Simulation summary

formula; symmetry; theory; magnetization M [μB per atom]
CsSr2I5; No. 140; HSE06; 0.00
CsSr2LaNi8P8; No. 129; r2SCAN; 0.00
MgB2; No. 65; r2SCAN; 0.00
PbLuMn2Te8; No. 38; r2SCAN+rVV10; 0.00